Simulation summary

DFT-PBEsol predicts that K2CdSnBi2 [P3m1] has a volumetric mass density of 5.104 g/cm3, a mean NN distance of 3.150 Å, a length of lattice vector a of 4.774 Å, a c-axis length of 11.99 Å and a ⟨d⟩ from the Cd site to its 3 NNs of 2.795 Å.
DFT-r2SCAN predicts that ScAg2Zn [Fm-3m] has a volumetric mass density of 7.782 g/cm3, a mean NN distance of 2.827 Å, a length of lattice vector a of 6.529 Å and a ⟨d⟩ from the Ag site to its 8 NNs of 2.827 Å.
DFT-r2SCAN gives Te1 Ti2 [P6_3/mmc] a volumetric mass density of 6.126 g/cm3, a mean NN distance of 2.783 Å, a length of lattice vector a of 3.420 Å, a c-axis length of 11.95 Å and a ⟨d⟩ from the Ti site to its 7 NNs of 2.903 Å.
r2SCAN+D3(BJ) gives Nb1 O2 [P6_3/mmc] a volumetric mass density of 5.628 g/cm3, a mean NN distance of 2.068 Å, a length of lattice vector a of 3.004 Å, a c-axis length of 18.86 Å and a ⟨d⟩ from the O site to its 3 NNs of 2.068 Å. When Nb1 O2 (I41/a) is measured, the density is 5.9 g/cm³ (single crystal, 293 K).
DFT-r2SCAN predicts that Al1 As1 B3 N3 [Cm] has a volumetric mass density of 3.498 g/cm3, a mean NN distance of 1.586 Å, a length of lattice vector a of 12.61 Å, a cell length b of 2.831 Å, a c-axis length of 4.921 Å and a conventional unit-cell parameter β of 107.7 degrees.
DFT-r2SCAN gives Cd1 Ni4 Sc1 [F-43m] (uniaxial strain ε = -2% along [001]) a volumetric mass density of 8.296 g/cm3, a mean NN distance of 2.516 Å, a minimum first-shell distance around Ni of 2.384 Å, a longest center-to-vertex distance in the Ni coordination polyhedron of 2.435 Å and a mean transverse strain ε_trans of 0.675 %.
DFT-HSE06 gives Ba2 O7 Sb2 [Imma] a volumetric mass density of 6.467 g/cm3, a mean NN distance of 2.076 Å, a length of lattice vector a of 7.662 Å, a cell length b of 10.60 Å, a c-axis length of 7.972 Å and a ⟨d⟩ from the Ba site to its 8 NNs of 2.753 Å.
DFT-PBEsol gives Co1 Ge2 Ir1 Y1 [I-4m2] a volumetric mass density of 9.861 g/cm3, a mean NN distance of 2.528 Å, a length of lattice vector a of 3.997 Å, a c-axis length of 10.23 Å and a ⟨d⟩ from the Y site to its 16 NNs of 3.169 Å.
DFT-r2SCAN gives Cl4 Pb5 Si2 Sr1 [C2/m] a volumetric mass density of 5.860 g/cm3, a mean NN distance of 2.852 Å, a length of lattice vector a of 7.672 Å, a cell length b of 13.78 Å, a c-axis length of 7.670 Å and a conventional unit-cell parameter β of 112.5 degrees.
DFT-r2SCAN predicts that ordered Ba2Zn0.75Cd0.25 [C2/m] has a volumetric mass density of 4.377 g/cm3, a mean NN distance of 3.502 Å, a length of lattice vector a of 11.81 Å, a cell length b of 11.81 Å, a c-axis length of 8.205 Å and a conventional unit-cell parameter β of 111.1 degrees.
DFT-r2SCAN predicts that Mg2SnGeO6 [C2/m] has a volumetric mass density of 5.585 g/cm3, a mean NN distance of 1.978 Å, a length of lattice vector a of 9.563 Å, a cell length b of 2.907 Å, a c-axis length of 7.204 Å and a conventional unit-cell parameter β of 94.08 degrees.
DFT-HSE06 gives As1 Ca1 Cl1 Mg3 Se2 [Immm] a volumetric mass density of 3.543 g/cm3, a mean NN distance of 2.657 Å, a length of lattice vector a of 5.404 Å, a cell length b of 5.657 Å, a c-axis length of 11.69 Å and a mean Ca–neighbor distance (6 nearest neighbors) of 2.848 Å.